O-vacancy diffusion along the (011) twin boundary in m-HfO2, q = +2 e by GGA-PBEsol (remark: the same calculation in r2SCAN missed its lab check; no finite-size charge correction; the two grains differ in potential) → diffusion barrier along [100] 1.73 eV, in-plane diffusion barrier ⊥ [100] 1.73 eV, lowest-direction migration energy relative to bulk 0.96 eV
Al3Sc (Pm-3m), free-standing 1.3 nm thick (110) film, 9 atomic layers, both faces Al-terminated, with 4.2 Cl atoms/nm² adsorbed in an ordered layer on the top face, 300 K, current along [001] by PBEsol on rescaled r²SCAN geometries (remark: not checked against measurements) → width-normalized ballistic conductance 9.51 G₀/nm, ballistic conductance per unit area 0.569 ×10¹⁵ S/m², specific ballistic conductance (G/A) divided by its bulk value 0.973, conductivity ratio σ/σ_bulk assuming equal, constant relaxation times 0.668, ballistic conductance relative to the clean film along the same crystal direction 0.910
zincite (zinc monoxide), Mg–Ag defect pair (Mg_{Zn}–Ag_{Zn}), charge +1, spin 1, about C1 symmetry, nucleus: O with 1 Mg at 1.93 Å, 2 Zn at 1.98 to 2.00 Å and 1 Ag at 2.09 Å, 2.09 Å from the atom with the most spin by HSE06 hybrid DFT → ¹⁷O A-tensor eigenvalue of smallest magnitude -1.26 MHz, intermediate-magnitude principal value of the ¹⁷O hyperfine tensor 5.66 MHz, ¹⁷O principal hyperfine coupling constant (largest in magnitude) -33.2 MHz, core-polarisation term of the isotropic ¹⁷O HFCC 12.6 MHz
amorphous In-Ga-Zn-O (In:Ga:Zn = 1:4:1), O atom (neighbours Ga at 1.83 Å (which has 4 O), Ga at 1.99 Å (5 O), Zn at 2.09 Å (4 O); 3.23 Å from the defect) at an O vacancy (charge 0; the missing O was bonded to 2 Ga and 1 Zn; nearest metals Zn at 1.3 Å, Ga at 1.5 Å, Ga at 2.9 Å, Ga at 3.2 Å and Ga at 3.3 Å) by r²SCAN with a full core hole (remark: such values missed their lab check; a learned potential made the glass) → chemical shift of the O K absorption edge onset vs. the same atom with the defect absent -0.42 eV, E_centroid(with defect) − E_centroid(without defect) for the same atom's O K-edge absorption 0.03 eV
Al7BN8 (Cm), Se at the N position (Se_{N}), ordered alloy, substitution at a 2a site surrounded by 1 boron and 3 aluminum atoms on average 1.83 Å away, atoms exchanged with the pure elemental phases by r²SCAN with HSE06 band edges (remark: a lower state may be missing; not converged with the cell's size; not checked against measurements) → defect formation energy at mid-gap 3.54 eV, most stable charge state with the Fermi level at midgap 1 e
IrSi (Pnma), Ar trapped at a vacancy of Ir, Ar next to 1 Ir and 5 Si, host Si displaced off the lattice sites by PBEsol on rescaled r²SCAN geometries (remark: not checked against measurements; the small cell strains the interstitial, raising its energy) → binding energy E_b between the vacancy and the Ar interstitial (zero-point vibrations omitted, positive if binding is favourable) 2.48 eV, trapping energy of interstitial argon at the vacancy (positive if trapping is favourable, including r2SCAN zero-point energy) 2.47 eV
HfF4(100), ligand transfer F* + AlCl(CH3)2 → Cl* + AlF(CH3)2, which hands Cl to a top Hf atom (originally bonded to 6 F; already with 1 Cl in place of as many F), 1.52 nm² cell by transition-state theory on HSE06-D3(BJ)//r²SCAN+rVV10 (remark: r2SCAN+rVV10 missed its lab check on barriers; a higher saddle may lie on the way; a lower path may exist; the products lie above the transition state; the saddle may be that of another motion) → base-10 logarithm of the forward rate constant in s⁻¹ at 150 °C, with the adsorbed state as the initial state 3.9, base-10 logarithm of the forward rate constant in s⁻¹ at 250 °C, with the adsorbed state as the initial state 5.7, base-10 logarithm of the forward rate constant in s⁻¹ at 350 °C, with the adsorbed state as the initial state 6.9
bismuth triselenide (R-3m), (0001) cleavage, tetradymite structure, cleaved between atomic planes 2.80 Å apart, Se-terminated on both sides by optB88-vdW on rescaled r²SCAN+rVV10 geometries (remark: not checked against measurements) → relaxed W_sep (1×1 cell, total for the two surfaces) 0.319 J/m^2, rigid W_sep (both faces together, unrelaxed) 0.319 J/m^2, maximum of the rigid traction-separation curve, estimated at the opening of the r2SCAN+rVV10 maximum 1.33 GPa